Computed values

When orthorhombic MgCrMn2B4 (space group Pmmm) is calculated with hybrid DFT (HSE06), the volume per atom is 8.8 Å^3/atom.
We ran MACE-MPA-0 (machine-learned potential) on trigonal AlSnSb (space group P-3m1) and found that its volume per atom is 32.5 Å^3/atom.
When trigonal Cu2AsCl (space group P3m1) (external pressure of 1.5 GPa) is calculated with r2SCAN+D3(BJ), the volume per atom is 16.4 Å^3/atom.
We ran DFT (PBEsol) on ZnGeO3 (space group Pnma) and found that its volume per atom is 9.4 Å^3/atom.